Simulation summary

formula & space group & case & functional & result \\
\hline
zinc-blende GeSi & - & Gd replacing Si & DFT-r2SCAN & d$_{NN}$(Gd–Ge) at q = +1 2.70 Å; off-center displacement of Gd (charge state +1) 1.06 Å; d$_{NN}$(Gd–Ge) at q = 0 2.71 Å; off-center displacement of Gd (charge state 0) 1.05 Å; d$_{NN}$(Gd–Ge) at q = -1 2.73 Å; off-center displacement of Gd (charge state -1) 1.06 Å \\
GeSi$_3$ & P$\bar{4}$m2 & Gd replacing Si, ordered alloy, Wyckoff 2g, site coordination 2 Si + 2 Ge, d$_{avg}$ = 2.38 Å & DFT-r2SCAN & d$_{NN}$(Gd–Ge) at q = +1 2.69 Å; off-center displacement of Gd (charge state +1) 0.97 Å; d$_{NN}$(Gd–Ge) at q = 0 2.72 Å; off-center displacement of Gd (charge state 0) 0.87 Å; d$_{NN}$(Gd–Si) at q = -1 2.79 Å; off-center displacement of Gd (charge state -1) 0.97 Å \\